First-principles data

ωB97M-V//PBE0-D3(BJ) predicts that the gas-phase reaction S(OiPr)2 → S(OiPr) + OiPr (remark: not checked against measurements) has a bond dissociation energy at 298 K (as an enthalpy) of 272.2 kJ mol⁻¹, a Gibbs energy change on reaction at 298 K and 1 bar of 212 kJ mol⁻¹, a Gibbs energy change on reaction at 500 K and 1 bar of 169 kJ mol⁻¹ and a Gibbs energy change on reaction at 700 K and 1 bar of 127 kJ mol⁻¹. harmonic transition-state theory on optB88-vdW//rev-vdW-DF2 gives the reaction NH$_3$* + I* → NH$_2$* + HI* on Si-terminated tetragonal MoSi$_2$(112) (remark: the same calculation in rev-vdW-DF2 missed its lab check on barriers; a lower minimum lies just before the saddle) a 200 °C forward rate constant per site at unit coverages, log10(k/s⁻¹) of 2.6, a 300 °C forward rate constant per site at unit coverages, log10(k/s⁻¹) of 4.6 and a 400 °C forward rate constant per site at unit coverages, log10(k/s⁻¹) of 5.9.